| Crystal | Method | Remark | Adatom–Mo bond length (shortest) at the most stable site [Å] | z_ad − z_top(clean) at the lowest-energy site [Å] | Bader charge at the most stable site [e] | Magnitude of the Hirshfeld atomic spin population N↑ − N↓ of the adatom at the minimum-energy site [Bohr magnetons] |
|---|---|---|---|---|---|---|
| single W adatom on the Mo_0.75Sb_0.25 top layer of Mo(110) | r2SCAN+rVV10 | a lower site may have been missed; the adatom is metastable, as it's lower once it enters or rearranges the surface; the adatom is partly embedded, or the surface buckles under it; the added element's arrangement is assumed | 2.44 | 1.24 | -0.11 | 0.00 |